Computed values

[GGA-PBEsol] isolated Rh adatom at the B-type step (triangular microfacet) on Ir(111) (remark: the same calculation in r2SCAN+rVV10 missed its lab check on barriers): Ea for hopping on the upper terrace = 0.251 eV, Ed for hopping along the lower side of the step edge = 0.748 eV, hopping barrier for interlayer transport down the step, measured from the upper-edge site = 0.470 eV, additional step-edge barrier for hopping down, taken as descent saddle energy minus terrace saddle energy = 0.062 eV, Ea for step descent by exchange (initial state at the upper step edge) = 0.810 eV, ES barrier for descent by exchange, E_saddle(step) − E_saddle(terrace) = 0.402 eV